Calculated properties

crystal, system, functional, effective coordination number of Al, mean bond length of Al [Å], effective coordination number of In, mean bond length of In [Å], effective coordination number of N, mean bond length of N [Å]
"In-doped AlN in the planar-constrained layered hexagonal phase (8.33% overall cation substitution, dopants only in every other (0001) plane)", "variable-cell relaxation to zero stress, Al₄₄In₄N₄₈ supercell", r2SCAN+rVV10, 4.5, 1.952, 4.9, 2.120, 4.5, 1.961